DFT results

At the r2SCAN meta-GGA level, an H atom (neighbours In at 1.83 Å (which has 4 O); nearest O at 2.63 and 2.74 Å) at an O vacancy with one H 2.5 Å away (charge -1; as H on metal; the missing O was bonded to 3 In and 1 Zn; the metals nearest to the vacant site are In at 1.6 Å, In at 1.8 Å, Zn at 2.7 Å, In at 2.7 Å and In at 3.3 Å) in amorphous phase of In-Ga-Zn-O with 5:1:3 cation stoichiometry (remark: such values missed their lab check, which had only other elements; a learned potential made the glass; metals trap two of the electrons, and in HSE06 such forms are almost never as stable as charge +1) shows a quadrupolar coupling C_Q(²H) of 0.041 MHz and an EFG asymmetry parameter η of 0.20.
According to HSE06 on r2SCAN geometries, an H atom (neighbours In at 1.92 Å (which has 4 O), In at 2.03 Å (4 O); nearest O at 2.63 and 2.65 Å) at an O vacancy holding one H (charge +1; as H on metal; the missing O was bonded to 3 In and 1 Zn; nearest metals In at 2.1 Å, Zn at 2.4 Å, In at 2.6 Å, In at 2.7 Å and In at 3.0 Å) in amorphous indium-zinc oxide (2:1 In:Zn) (remark: such values missed their lab check, which had only other elements; a learned potential made the glass; includes a lasting rearrangement of the glass) has a quadrupolar coupling C_Q(²H) of 0.044 MHz and an EFG asymmetry parameter η of 0.42.
At the LAK on r2SCAN geometries level, an H atom (neighbours In at 1.81 Å (which has 4 O), In at 2.19 Å (5 O); nearest O at 2.65 and 2.65 Å) at an O vacancy holding one H (charge -1; as H on metal; the missing O was bonded to 3 In and 1 Ga; nearest metals In at 2.2 Å, In at 2.6 Å, Ga at 2.7 Å, In at 2.8 Å and In at 3.3 Å) in amorphous phase of In-Ga-Zn-O with 5:1:6 cation stoichiometry (remark: such values missed their lab check, which had only other elements; a learned potential made the glass; it may ionize in a larger cell; metals trap two of the electrons, and in HSE06 such forms are almost never as stable as charge +1) shows a quadrupolar coupling C_Q(²H) of 0.047 MHz and an EFG asymmetry parameter η of 0.40.
According to HSE06 on r2SCAN geometries, an H atom (neighbours Ga at 1.52 Å (which has 3 O); nearest O at 2.58 and 2.83 Å; H at 2.05 Å) at an O vacancy holding two H (charge 0; as two H on metals; the missing O was bonded to 3 Ga; nearest metals Ga at 1.8 Å, Ga at 2.1 Å, Ga at 2.2 Å, Zn at 3.4 Å and Ga at 3.5 Å) in amorphous Ga-Zn oxide (Ga:Zn = 2:1) (remark: such values missed their lab check, which had only other elements; a learned potential made the glass) has a quadrupolar coupling C_Q(²H) of 0.085 MHz and an EFG asymmetry parameter η of 0.05.